DFT results

[DFT-r2SCAN] NaMgBeF5 (C2/c): E_form = -3.53 eV/atom
[DFT-r2SCAN] CsAc2CuSeS3 (Cmcm): E_form = -1.92 eV/atom
[DFT-r2SCAN] CoCuO2 delafossite: E_form = -1.11 eV/atom
[DFT-r2SCAN] CaSnAs (P4/nmm): E_form = -0.64 eV/atom